Calculated properties

YNiP2 in I-4m2 | DFT (LDA) | formation energy per atom: -1.17 eV/atom
TiMoAl4 in Amm2 | r²SCAN+SOC | formation energy per atom: -0.34 eV/atom
Ba2Cu3P in Pmm2 | DFT-HSE06 (remark: doubtful: it includes the strain energy of another functional's geometry) | formation energy per atom: -0.37 eV/atom
LiMg3La2Pd4 in C222 | PET-MAD-S 1.6 (machine-learned potential) | formation energy per atom: -0.66 eV/atom
V5Mo3 in Pmm2 | DFT-HSE06 | formation energy per atom: -0.09 eV/atom
Lu2C3N6 in R32 | PET-MAD-S 1.6 (machine-learned potential) | formation energy per atom: -0.90 eV/atom
CsKRb2Ag4Te4 in I4mm | r²SCAN+D4 | formation energy per atom: -0.71 eV/atom
TeSe2 in R-3m | rev-vdW-DF2 | formation energy per atom: 0.00 eV/atom
NaAg3Br3I in P4/mmm | PET-OMAD-S (machine-learned potential) | formation energy per atom: -0.63 eV/atom
W2RhAg in I4/mmm | vdW-DF-cx | formation energy per atom: 0.37 eV/atom
Cd2MgHg2ZnS6 in Cm | PBEsol+D3 (remark: doubtful: it includes the strain energy of another functional's geometry) | formation energy per atom: -0.69 eV/atom
BaSrMgP2 in Cm | PET-MAD-S 1.6+D3(BJ) (machine-learned potential) | formation energy per atom: -1.24 eV/atom